Calculated properties

Q: What does DFT (LDA) give for a neutral oxygen vacancy (V_O) (site 1 of 4) in MgO8Zn7 [#5] (32-atom cell, from the pure elements) (remark: doubtful: it includes the strain energy of another functional's geometry)?
A: The formation energy is 4.3 eV.

Q: What does DFT-HSE06 give for neutral selenium on the palladium site (Se_Pd) in a sheet of Pd2Se3 (20-atom cell, Pd-rich) (remark: doubtful: it includes the strain energy of another functional's geometry)?
A: The formation energy is 3.2 eV.

Q: What does DFT (LDA) give for a neutral germanium vacancy (V_Ge) (site 3 of 3) in Ca2Cu3Ge4Zn [#115] (30-atom cell, from the pure elements) (remark: doubtful: it includes the strain energy of another functional's geometry)?
A: The formation energy is 2.3 eV.

Q: What does DFT-HSE06 give for a neutral P vacancy in Ba4GeP [Fddd] (24-atom cell, from the pure elements) (remark: doubtful: it includes the strain energy of another functional's geometry)?
A: The formation energy is 3.5 eV.